Compound & Symmetry & Functional & Remark & Result \\
\hline
Rb3Pd2Br7 & I4/mmm, tetragonal & r2SCAN+rVV10 & - & hole eff. mass (ab plane) 0.14 m0; m*_h,∥c 29 m0 \\
CrH2P3O10·2H2O & P2/c, monoclinic & r2SCAN+U+rVV10 & - & intralayer hole effective mass 4.0 m0; density-of-states mass m_d* for holes 4.7 m0; valence band effective density of states N_v at 300 K 2.6e+20 cm^-3; energy separation to the next valence band of the same spin 0.00 eV; energy spacing ΔE between the α- and β-spin valence-band tops 1.14 eV \\
BaZnBe2O4 & P-62c, hexagonal & r2SCAN shifted to the HSE06 gap & - & ordinary refractive index at 589 nm 1.86; refractive index along the c axis at 589 nm 1.82 \\
Y3HfGa12 & P4/mmm & r2SCAN meta-GGA & - & lightness (L*) 86; a* value -1; b* coordinate in CIELAB colour space -1; CIE 1976 a,b chroma 1 \\
LaYBi & P4/nmm, tetragonal & r2SCAN+rVV10 & metallic, and in good metals electrons carry most of the heat & B/G 1.97; longitudinal elastic wave velocity (v_l) 3.55 km/s; speed of sound (transverse waves) 1.95 km/s; average sound velocity 2.18 km/s; Debye temp. 203 K; κ_min 0.41 W m-1 K-1 \\
iron(IV) fluoride & P212121, orthorhombic & r2SCAN+U & - & Fe 3d orbital occupancy per atom 5.5; occupied Fe 3d band center relative to the valence band maximum -5.34 eV; F 2p orbital occupancy per atom 5.5; occupied F 2p band center relative to the valence band maximum -2.21 eV \\
In2GaSn & Fm-3m, cubic & r2SCAN meta-GGA & - & formation energy per atom 0.14 eV per atom \\
Mn2AsP & P-6m2 & r2SCAN meta-GGA & - & elastic modulus c11 128 GPa; elastic modulus c12 34.3 GPa; elastic modulus c13 50.2 GPa; elastic modulus c33 144 GPa; elastic modulus c44 71.8 GPa \\